Computed values

A Ga atom (bonded to 5 O; to 4 O without the defect; 2.83 Å from the defect) at interstitial H (charge +1; as a hydroxyl; nearest metals Ga at 2.5 Å, Ga at 2.6 Å, In at 2.8 Å, Ga at 2.8 Å and Ga at 2.8 Å) in amorphous In-Ga oxide (In:Ga = 1:5) was studied in DFT-r2SCAN (remark: such values missed their lab check; a learned potential made the glass; includes a lasting rearrangement of the glass), where its ⁷¹Ga NMR quadrupolar coupling parameter C_Q equals -13.8 MHz and its ηQ equals 0.29.

Within LAK on r²SCAN geometries, a Ga atom (bonded to 4 O; 3.51 Å from the defect) at an O vacancy holding one H (charge +1; as H on metal; the missing O was bonded to 3 Ga; nearest metals Ga at 1.6 Å, Ga at 2.7 Å, Ga at 3.2 Å, Ga at 3.4 Å and Zn at 3.4 Å) in amorphous Ga-Zn oxide (Ga:Zn = 2:1) (remark: such values missed their lab check; a learned potential made the glass) is found to have a ⁷¹Ga NMR quadrupolar coupling parameter C_Q of -23.6 MHz.

Within LAK on r²SCAN geometries, a Ga atom (bonded to 4 O and 1 H; to 5 O without the defect; 1.79 Å from the defect) at an O vacancy holding one H (charge -1; as H on metal; the missing O was bonded to 1 In and 3 Ga; nearest metals Ga at 1.4 Å, Ga at 2.0 Å, Ga at 2.3 Å, In at 3.1 Å and Ga at 3.3 Å) in non-crystalline In-Ga oxide of metal composition In:Ga = 1:2 (remark: such values missed their lab check; a learned potential made the glass; metals trap two of the electrons, and in HSE06 such forms are almost never as stable as charge +1) is found to have a ⁷¹Ga NMR quadrupolar coupling parameter C_Q of -12.8 MHz.

Within HSE06 on r²SCAN geometries, a Ga atom (bonded to 4 O; 2.82 Å from the defect) at interstitial H (charge -1; as a hydroxyl; nearest metals Ga at 2.3 Å, Zn at 2.4 Å, Zn at 2.7 Å, In at 2.8 Å and Ga at 2.8 Å) in non-crystalline In–Ga–Zn oxide with [In]:[Ga]:[Zn] = 1:3:2 (remark: such values missed their lab check; a learned potential made the glass; metals trap two of the electrons, and in HSE06 such forms are almost never as stable as charge +1; includes a lasting rearrangement of the glass) is found to have a ⁷¹Ga NMR quadrupolar coupling parameter C_Q of -10.5 MHz.

Within DFT-r2SCAN, a Ga atom (bonded to 4 O; to 5 O without the defect; 2.70 Å from the defect) at an O vacancy (charge +2; the missing O was bonded to 3 Ga; nearest metals Ga at 2.0 Å, Ga at 2.1 Å, Ga at 2.7 Å, Ga at 2.9 Å and Ga at 3.3 Å) in non-crystalline Ga-Zn oxide of metal composition Ga:Zn = 5:1 (remark: such values missed their lab check; a learned potential made the glass; includes a lasting rearrangement of the glass; the sign means little, as η is near 1) is found to have a ⁷¹Ga NMR quadrupolar coupling parameter C_Q of -16.7 MHz and a ηQ of 0.94.

Within HSE06 on r²SCAN geometries, a Ga atom (bonded to 5 O; 3.20 Å from the defect) at an O vacancy (charge 0; the missing O was bonded to 3 In and 1 Ga; nearest metals Ga at 1.6 Å, In at 1.8 Å, In at 2.6 Å, In at 2.7 Å and Ga at 3.2 Å) in non-crystalline In–Ga–Zn oxide with [In]:[Ga]:[Zn] = 1:4:1 (remark: such values missed their lab check; a learned potential made the glass) is found to have a ⁷¹Ga NMR quadrupolar coupling parameter C_Q of -21.1 MHz.

Within DFT-r2SCAN, a Ga atom (bonded to 4 O; 3.43 Å from the defect) at an O vacancy (charge +2; the missing O was bonded to 1 Ga and 2 Zn; nearest metals Zn at 2.3 Å, Zn at 2.6 Å, Ga at 2.9 Å, Zn at 3.1 Å and Zn at 3.1 Å) in non-crystalline Ga-Zn oxide of metal composition Ga:Zn = 1:2 (remark: such values missed their lab check; a learned potential made the glass; the sign means little, as η is near 1) is found to have a ⁷¹Ga NMR quadrupolar coupling parameter C_Q of -20.5 MHz and a ηQ of 0.98.

A Ga atom (bonded to 4 O at 1.83 to 1.90 Å) in non-crystalline Ga-Zn oxide of metal composition Ga:Zn = 1:1 (defect-free, melt-quenched sample 7) was studied in HSE06 on r²SCAN geometries (remark: such values missed their lab check; a learned potential made the glass; the sign means little, as η is near 1), where its ⁷¹Ga NMR quadrupolar coupling parameter C_Q equals 13.6 MHz.

Within LAK on r²SCAN geometries, a Ga atom (bonded to 4 O; 3.51 Å from the defect) at an O vacancy (charge +2; the missing O was bonded to 4 Ga; nearest metals Ga at 2.0 Å, Ga at 2.1 Å, Ga at 2.5 Å, Ga at 2.7 Å and Ga at 3.1 Å) in a-Ga2O3 (remark: such values missed their lab check; a learned potential made the glass) is found to have a ⁷¹Ga NMR quadrupolar coupling parameter C_Q of -15.8 MHz.

Within DFT-r2SCAN, a Ga atom (bonded to 5 O; 3.64 Å from the defect) at interstitial H (charge +1; as a hydroxyl; nearest metals Ga at 2.4 Å, Zn at 2.5 Å, In at 2.9 Å, Zn at 3.0 Å and Ga at 3.3 Å) in amorphous InGaZnO4 (cooled at 3 K/ps) (remark: such values missed their lab check; a learned potential made the glass; the sign means little, as η is near 1) is found to have a ⁷¹Ga NMR quadrupolar coupling parameter C_Q of -16.9 MHz and a ηQ of 0.94.

A Ga atom (bonded to 4 O; 3.09 Å from the defect) at an O vacancy with one H 2.6 Å away (charge -1; as H on metal; the missing O was bonded to 3 In; the metals nearest to the vacant site are In at 1.5 Å, In at 2.0 Å, In at 2.3 Å, Ga at 3.1 Å and Zn at 3.2 Å) in non-crystalline In–Ga–Zn oxide with [In]:[Ga]:[Zn] = 2:3:1 was studied in LAK on r²SCAN geometries (remark: such values missed their lab check; a learned potential made the glass; metals trap two of the electrons, and in HSE06 such forms are almost never as stable as charge +1), where its ⁷¹Ga NMR quadrupolar coupling parameter C_Q equals -14.2 MHz.

Within DFT-r2SCAN, a Ga atom (bonded to 4 O at 1.81 to 1.89 Å) in non-crystalline In–Ga–Zn oxide with [In]:[Ga]:[Zn] = 1:3:6 (defect-free, melt-quenched sample 6) (remark: such values missed their lab check; a learned potential made the glass) is found to have a ⁷¹Ga NMR quadrupolar coupling parameter C_Q of 17.6 MHz and a ηQ of 0.14.